Computed values

clean tungsten (110) surface, tetrakis(dimethylamido)zirconium adsorbed on a full inhibitor layer of acetylacetone (enol) (bound by Hacac → C5H7O2* + ½ H2; 2.7 per nm²), 1.48 nm² surface unit cell / r2SCAN+rVV10 / shortest distance from the molecule's Zr to an inhibitor's H: 3.18 Å / height of the precursor's Zr above the undisturbed layer's top heavy atom: 3.6 Å / net Bader charge of the adsorbed molecule: 0.02 e